Calculated properties

formula	symmetry	system	method	remark	result
B8 aluminum monophosphide	-	Nb-on-Al substitution, 1 in 24	DFT (r2SCAN)	-	unit cell dimension a 3.597 angstrom; lattice parameter c 5.744 angstrom; average of the 6 shortest interatomic distances from the doping site 2.556 angstrom; change in average atomic volume 0.623 %
ScPtNiSn	F-43m, cubic	neutral Sn-site vacancy, 32-atom cell	BEEF-vdW	-	density of states N(E) averaged over approximately E_F ± 0.4 eV 0.592 states/eV per atom
Sc2Pt2Ga	Immm	(100) surface, 6.3 Å film	r²SCAN+SOC	-	electron work function 4.1 eV
Ti3N	P6322	neutral Ar interstitial, 24-atom cell, N-rich	PET-OMAD-S (machine-learned potential)	-	energy of formation 4.3 eV
ordered RbMg0.5Zn0.5F3	P4/mmm, tetragonal	neutral Rb-site vacancy, 30-atom cell, from the pure elements	hybrid DFT (HSE06)	doubtful: it includes the strain energy of another functional's geometry	energy of formation 7.3 eV
(110)-oriented Ti3Ir surface	Fm-3m, cubic	11.0 Å film	DFT (r2SCAN)	-	surface formation energy 2.1 J m-2
Li2AgMnCl6	P1, triclinic	-	DFT (PBEsol)	-	maximum site-projected spin moment 3.629 μ_B
cubic BaMoO3	-	Ge-on-Mo substitution, 25% Ge	DFT (r2SCAN)	-	unit cell dimension a 4.008 angstrom; average of the 6 shortest interatomic distances from the doping site 1.932 angstrom; change in average atomic volume -2.256 %
Cu2SnTe3	Cm	Bi substituting for Cu, 1 in 10	DFT (r2SCAN)	-	unit cell dimension a 7.701 angstrom; b-axis lattice constant 13.06 angstrom; lattice parameter c 4.423 angstrom; average of the 4 shortest interatomic distances from the doping site 3.041 angstrom; change in average atomic volume 4.573 %
MnCoNi2Al4	P4/mmm, tetragonal	-	DFT (PBEsol)	-	V/N 12 Å3/atom
ScAlGe	P4/nmm, tetragonal	-	DFT (PBEsol)	-	formation energy -0.6 eV/atom
MnSi2 (manganese disilicide)	I4/mmm, tetragonal	-	BLYP+SOC	-	net magnetization 0.3 μ_B/atom
LiAlO2	I41/amd	(110) surface, 6.9 Å film	PBEsol+D3(BJ)	-	electron affinity (EA) 2.0 eV
ordered InSe0.75S0.25	P2/m, monoclinic	-	HSE06+D3	-	conduction-band effective mass 0.15 mₑ
K4ZnSb2	R-3m, rhombohedral	Ag-on-Zn substitution, 1 in 4	hybrid DFT (HSE06)	doubtful: differences from other cells or methods may come from unequal k-meshes, smearings or other settings	calculated largest spacing between adjacent energy levels near the Fermi level 0.916 eV
KCuHfS3	Cmcm, orthorhombic	Ti-on-Hf substitution, 1 in 6	PBEsol+DMFT	-	maximum long-time d-shell magnetic moment in the paramagnetic phase 0.039 μ_B; highest instantaneous on-site magnetic moment of the d electrons 1.409 μ_B
IrPt3Si4	Pm, monoclinic	Ag-on-Pt substitution (site 3 of 3), 16.7% Ag	MS-B86bl	-	density of states N(E) averaged over approximately E_F ± 0.4 eV 0.235 states/eV per atom
(10-10)-oriented ZrNbAlC surface	P-3m1, trigonal	8.3 Å film	DFT (r2SCAN)	-	density of states N(E) averaged over approximately E_F ± 0.2 eV 0.544 states/eV per atom
(010)-oriented Hf2CoSi2 surface	C2/m, monoclinic	3.8 Å film	DFT (PBEsol)	-	surface formation energy 2.6 J m-2
24R-carborundum	R3m, rhombohedral	F-on-C substitution (site 1 of 8), 4.17% F	DFT (r2SCAN)	-	unit cell dimension a 3.092 angstrom; lattice parameter c 61.02 angstrom; average of the 4 shortest interatomic distances from the doping site 2.231 angstrom; change in average atomic volume 1.270 %
Cs4RbCuSb2	R-3m, rhombohedral	neutral Sb-site vacancy, 32-atom cell, from the pure elements	DFT (LDA)	doubtful: it includes the strain energy of another functional's geometry	energy of formation 3.3 eV
Sc3AlO6	Cmc21, orthorhombic	-	DFT (PBEsol)	-	average high-frequency dielectric constant 4.558; orientationally averaged refractive index in the long-wavelength limit 2.135
BiSbSeTe2	-	freestanding sheet	DFT (r2SCAN)	-	unit cell dimension a 4.268 angstrom; geometric thickness (center to center of the outermost atoms) 7.146 angstrom
V2Se	P4/nmm, tetragonal	-	TM	-	density of states N(E) averaged over approximately E_F ± 0.4 eV 0.787 states/eV per atom